First-principles data

LiBaBi [P6̄m2] was studied in DFT-PBEsol (remark: without LO-TO splitting), where its ω_max(Γ) equals 334 cm^-1.

Within DFT-PBEsol, CdZn₂O₃ [P6₃mc] (under uniaxial strain of +2.4% in the [0001] direction, other dimensions fixed) (remark: without LO-TO splitting) is found to have an ω_max(Γ) of 540 cm^-1.

Rb₂NaAlF₆ [Fm3̄m] (cell parameters taken from K₂NaAlF₆) was studied in DFT (r2SCAN), where its electron effective mass equals 0.48 m_0.

CuFeMn₂O₆ [R3] was studied in hybrid DFT (HSE06), where its theoretical E_gap equals 0.79 eV.

VO [I4̄m2] was studied in DFT (LDA), where its formation energy per atom equals -1.90 eV/atom. Experimentally, VO (face-centred cubic, Fm-3m) has a formation enthalpy of -431.8 kJ/mol (298 K).

TiSi [Cmmm] (-2.4% uniaxial strain along [001]) was studied in DFT-PBEsol, where its atomic volume equals 14.0 Å^3/atom.

Within RPBE, CdSnO₂ [P4/mmm] is found to have a mean density of states in a window of roughly ±0.2 eV centred on EF of 0.118 states/eV per atom.

AuSbSeTe [P3m1] was studied in DFT-PBE, where its volumetric mass density equals 8.281 g/cm^3, its average distance from each atom to its closest neighbor equals 2.919 Å, its cell length a equals 4.168 Å, its lattice constant c equals 7.000 Å and its mean bond length between the Au site and its 8 nearest neighbours equals 3.059 Å.

Within DFT-PBE, Hf₂P [P6̄2m] ((0001) biaxial strain, ε = +3%) is found to have a theoretical E_gap of 0.00 eV.

Within DFT-PBE, BaSrOS [R3m] is found to have an incompressibility of 54 GPa.

Within DFT-PBE, ordered InTe₀.₅S₀.₅ [Ima2] (pressurized to 4 GPa) is found to have a theoretical E_gap of 0.00 eV.

Within DFT-PBE, TaVN₂ [P4/mmm] is found to have an atomic volume of 9.8 Å^3/atom.

Within DFT (LDA), FePt₂Ni [P4/mmm] (remark: doubtful: it includes the strain energy of another functional's geometry) is found to have a formation energy per atom of -0.13 eV/atom.

gamma-CuBr [F-43m] was studied in GFN1-xTB (tight binding), where its Hill shear modulus equals 11.70 GPa, its aggregate Young's modulus Y (VRH) equals 32.61 GPa, its elastic stiffness constant C11 equals 60.07 GPa, its elastic stiffness constant C12 equals 46.52 GPa and its elastic stiffness constant C44 equals 16.87 GPa. In the lab, it shows a C11 of 43.5 GPa, a C12 of 34.9 GPa and a C44 of 14.7 GPa.

NbTa2Si6 [C222] was studied in BLYP (remark: doubtful: it includes the strain energy of another functional's geometry), where its formation energy per atom equals -0.15 eV/atom.

ScGaO₃ [C2/m] was studied in DFT-PBEsol, where its atomic volume equals 10.9 Å^3/atom.

Within DFT (r2SCAN), CoRuAl [F4̄3m] (remark: doubtful) is found to have an average electron speed at the Fermi level of 4.026 10⁵ m/s.

Within GFN1-xTB (tight binding), ZnCdGa4O8 [F-43m] (at 7.5 GPa) (remark: doubtful: the cell isn't fully relaxed) is found to have an atomic volume of 10.9 Å^3/atom.

Within DFT (r2SCAN), hcp Ru [P6₃/mmc] is found to have a mean density of states in a window of roughly ±0.2 eV centred on EF of 0.740 states/eV per atom and an average electron speed at the Fermi level of 7.353 10⁵ m/s.

Within DFT (r2SCAN), RuCo2NiSi8 [Cm] is found to have a formation energy per atom of -0.38 eV/atom.

Ta₃N₅ [Cmcm] ((001) biaxial strain, ε = -3.6%) was studied in DFT-PBE, where its direction-averaged hole mass mh (harmonic mean) equals 0.513 m_0, its strain energy per atom equals 54.12 meV/atom and its average in-plane normal stress (+ tensile, − compressive) equals -18.75 GPa.

Within DFT-PBEsol, BiMn2SbO6 [R3] (+1.5% biaxial strain in the (0001) plane) (remark: doubtful) is found to have a strain energy per atom of 4.410 meV/atom.

Within DFT (LDA), ZnSnO₃ [C2/m] (remark: doubtful: it includes the strain energy of another functional's geometry) is found to have a formation energy per atom of -1.85 eV/atom.

AlPO₄ tridymite [P6₃mc] ((0001) biaxial strain, ε = +1.2%) was studied in HSE06@PBE, where its theoretical smallest direct gap equals 7.029 eV.